Simulation summary

[r²SCAN] monoclinic LaFeN3 (C2/m, monoclinic): elastic constant C46 = -2.4 GPa
[r²SCAN] cubic Lu4Rh7Ge6 (Im-3m, cubic): nearest-neighbour Rh–Ge distance = 2.55 Å, nearest-neighbour Lu–Rh distance = 2.92 Å
[r²SCAN] orthorhombic Ag2BiF6 (Pmn21, orthorhombic): mean atomic volume = 15 Å3/atom
[r²SCAN] monoclinic ScPd6Ga2 (C2/m, monoclinic): E_f = -0.7 eV/atom